Calculated properties

Compound & Space group & Functional & ν of the strongest IR band [1/cm] & Intensity of the strongest infrared line [km/mol] & IR intensity summed over all modes [km/mol] & Frequency of the highest polar LO mode [1/cm] \\
\hline
Cu2HgSiS4 & Pmn21 & DFT-r2SCAN & 480 & 671 & 2416 & 531 \\
Y3Si5ON9 & Pbcm, orthorhombic & DFT-r2SCAN & 843 & 1716 & 23012 & 1198 \\
Sr3As2 & Pnma, orthorhombic & r2SCAN+rVV10 and r2SCAN & 131 & 264 & 1275 & 202 \\
hexagonal Eu2O3 & - & PBEsol+U & 216 & 1708 & 4283 & 587 \\
LaMg2TaN4 & Pmn21, orthorhombic & DFT-r2SCAN & 659 & 2253 & 9213 & 844 \\
Ag2MgSnTe4 & I-42m, tetragonal & r2SCAN+rVV10 and r2SCAN & 229 & 509 & 1076 & 260 \\
Ca4(CN2)N2 & Pnma, orthorhombic & DFT-r2SCAN & 2050 & 1947 & 8741 & 2087 \\
petedunnite (CaZnSi2O6) & C2/c, monoclinic & DFT-r2SCAN & 864 & 1070 & 7059 & 1124 \\